Zr$_{3}$Nb$_{3}$O (#227) by r2SCAN -> bulk modulus 146 GPa
MnFeNi$_{2}$B$_{4}$ (#44) by r2SCAN -> bulk modulus 260 GPa
rutile CuF$_{2}$ (#136) by r2SCAN -> bulk modulus 61 GPa
As$_{2}$Te$_{2}$Se (#14) by r²SCAN+rVV10 -> bulk modulus 20 GPa